Simulation summary

When the (10-10) TiCu₃ surface (space group No. 194) (9.2 Å slab) is calculated with HISS, the theoretical energy band gap is 0.00 eV.
We ran optPBE-vdW on the (110) CoNi₃ surface (space group No. 123) (6.9 Å slab) and found that its theoretical energy band gap is 0.00 eV.
When ScTaCo₂Bi₂ (space group No. 31) is calculated with HISS+SOC, the theoretical energy band gap is 0.96 eV.
When a (0001)-oriented film of Y₄Ru₂Ag (approximately 8 Å thick, indexed in the unit cell of the ordered structure) is calculated with optB86b-vdW+U+SOC, the theoretical energy band gap is 0.00 eV.
When the (010) MgMnBi₂S₄Cl₂ surface (space group No. 12) (7.7 Å slab) is calculated with PBEsol+DMFT (remark: not the ground state), the theoretical energy band gap is 2.36 eV.
We ran r²SCAN+rVV10 on La₆Ni₄N₆SbP₃ (space group No. 38) and found that its theoretical energy band gap is 0.00 eV.
When Rb₃TcO₄ (space group No. 121) is calculated with DFT-r2SCAN, the theoretical energy band gap is 1.24 eV.
When the (110) Ga₂V₂O₇ surface (space group No. 12) (14.6 Å slab) is calculated with r²SCAN+rVV10 (remark: doubtful: the gap is so narrow that the bands may be crossed or inverted), the theoretical energy band gap is 0.08 eV.
When the (101) BaAl₂Ge₂ surface (space group No. 139) (16.1 Å slab) is calculated with DFT-HSE06, the theoretical energy band gap is 0.00 eV.
When Zr3Sn (space group Pm-3m) is calculated with DFT-HSE06, the theoretical energy band gap is 0.00 eV. In the lab, Zr3Sn (A15, Pm-3n) shows a band gap of 0 eV (a metal, no gap).
When the (100) surface of MoRu (space group C2) (3.5 Å film) is calculated with DFT-PBEsol, the theoretical energy band gap is 0.00 eV. In experiments on bulk Mo0.5Ru0.5 (alloy), the band gap is 0 eV (a metal, no gap).
We ran HISS on a (001) film of Ca3InGa (about 8 Å thick ({110} on the underlying tetragonal axes), with Ba for the outermost Ca) and found that its theoretical energy band gap is 0.00 eV.
We ran DFT-HSE06 on the (100) CdHgOSe surface (space group No. 29) (10.0 Å slab) and found that its theoretical energy band gap is 1.14 eV.
When Sn₂TiPtS₄Te₄ (space group No. 8) is calculated with optPBE-vdW, the theoretical energy band gap is 0.00 eV.
We ran DFT-PBEsol on the (100) Fe₂Pt₃ surface (space group No. 43) (6.9 Å slab) and found that its theoretical energy band gap is 0.00 eV.
We ran DFT-PBEsol on a (10-10)-oriented film of Y₃NiIn₅ (~13 Å thick, indexed on the ordered crystal's axes, outermost In replaced by Cd) and found that its theoretical energy band gap is 0.00 eV.
We ran HSEsol on the (100) PtSnTe surface (space group No. 29) (6.5 Å slab) (remark: doubtful) and found that its theoretical energy band gap is 0.23 eV.
We ran HSEsol on the (110) Ti₃GeC surface (space group No. 63) (6.0 Å slab) and found that its theoretical energy band gap is 0.00 eV.
When K₅AuI₄ (space group No. 139) is calculated with HSEsol, the theoretical energy band gap is 3.43 eV.
When a (010)-oriented film of TaPd₆Cu₅ (~12 Å slab cut parallel to {110} of the tetragonal parent structure, with Au occupying the outermost Cu sites) is calculated with DFT-HSE06, the theoretical energy band gap is 0.00 eV.
We ran DFT-HSE06 on the (0001) tin sesquiselenide surface (space group No. 167) (9.7 Å slab) and found that its theoretical energy band gap is 0.00 eV.
We ran DFT-HSE06 on the (10-10) Pd₃AgCu₂ surface (space group No. 164) (4.7 Å slab) and found that its theoretical energy band gap is 0.00 eV.
We ran HSE03 on the (001) calcium thiosilicate surface (space group No. 70) (11.2 Å slab) and found that its theoretical energy band gap is 3.57 eV.
When Hf₂MoSi₂ (space group No. 127) is calculated with optB88-vdW, the theoretical energy band gap is 0.00 eV.
We ran MGGAC on Sc₂SnO₂ (space group No. 139) and found that its theoretical energy band gap is 0.00 eV.
When ZrSnO₄ (space group No. 15) is calculated with DFT-PBEsol, the theoretical energy band gap is 3.26 eV.
When the (100) Ba₄Sr₄Ca₅ surface (space group No. 87) (7.4 Å slab) is calculated with DFT-HSE06, the theoretical energy band gap is 0.00 eV.
We ran HSE06+D3 on InGa3TeSe2S (space group Pm) and found that its theoretical energy band gap is 1.53 eV.
When Ba2MnCrP4O14 (space group P1) is calculated with GW (G0W0 from r²SCAN), the theoretical energy band gap is 5.19 eV.
We ran MS-B86bl on a (10-11)-oriented film of IrRh₂In₄ (~8 Å thick, indexed on the ordered crystal's axes, outermost In replaced by Pb) and found that its theoretical energy band gap is 0.00 eV.
When the (110) Ca₂Pd₂Au₃ surface (space group No. 12) (12.0 Å slab) is calculated with DFT-HSE06, the theoretical energy band gap is 0.00 eV.
When the (101) CuGaAl surface (space group No. 129) (9.9 Å slab) is calculated with AM05, the theoretical energy band gap is 0.00 eV.